Simulation summary

[SevenNet-0 (machine-learned potential)] HfTa2C3 (space group Immm): E_form = -0.80 eV per atom
[DFT (PBEsol)] strontium gold phosphide Sr₂AuP (space group R3m): VRH shear modulus G = 16.72 GPa, Hill-averaged Young's modulus = 43.18 GPa, C11 = 58.52 GPa, C12 = 25.83 GPa, C13 = 22.39 GPa
[r2SCAN meta-GGA] calcium tantalum niobium nitride Ca₄TaNbN₆ (space group C2): E_form = -1.41 eV per atom
[MACE-MPA-0+D3(BJ) (machine-learned potential)] SiSbTe3 (space group R-3): C44 = 11.46 GPa, Poisson's ratio (Voigt–Reuss–Hill average) = 0.254
[PET-OMat-S (machine-learned potential)] CdZnGe₂Sb₄ (space group I-4): VRH shear modulus G = 16.27 GPa, Hill-averaged Young's modulus = 43.15 GPa, C11 = 52.58 GPa, C12 = 33.99 GPa, C13 = 35.36 GPa, C33 = 58.69 GPa
[DFT (PBEsol)] gold copper gallium oxide AuCuGa₂O₄ (space group P-6m2): volume per atom = 11.4 Å³ per atom
[WC] Mg-Hf-Cu-Zn compound MgHfCuZn (space group F-43m): volume per atom = 16.0 Å³ per atom
[DFT (PBEsol)] gallium oxide GaO (space group Imm2), +0.5% uniaxial strain along [010]: static dielectric constant κ = 8.4
[RPA@r²SCAN] K2CdSiTe4 (space group I-42m): E_form = -0.75 eV per atom
[LDA+SOC] Mg-La-Hf compound Mg₆LaHf (space group P4/mmm): electronic DOS in a window of about ±0.2 eV centered on the Fermi energy = 0.548 states/eV per atom
[DFT (PBEsol)] rock-salt LaN (space group Fm-3m): total energy per atom referenced to the wurtzite (B4) structure = -27.24 meV per atom
[r2SCAN meta-GGA] Si₂CGe (space group P6₃mc), -2.25% biaxial strain in the (0001) plane: volume per atom = 14.7 Å³ per atom
[r²SCAN+D4] SiSe₂ (space group P2₁/c): E_form = -0.51 eV per atom [measured: SiSe2 (phase not stated): formation enthalpy = -0.6136 eV/atom (single crystal, 298.15 K, fluorine combustion calorimetry)]
[DFT-LDA] BeCd2Se3 (space group P3m1): orientationally averaged effective hole mass (harmonic average) = 0.237 m_e
[DFT (PBEsol)] KVOBr₃Cl (space group P1), +0.75% biaxial strain in the (001) plane: calculated band gap = 0.77 eV
[DFT (PBEsol)] In3Ga3Al2N8 (space group R3m): calculated direct gap E_g,dir = 0.386 eV